Simulation summary

According to ωB97X-D3(BJ), gaseous TaF2Cl3⁻ (doublet, anion of: trichlorodifluorotantalum) has a maximum Cl–Ta–F valence angle of 113 ° and an angle subtended at Ta by two F atoms of 135 °.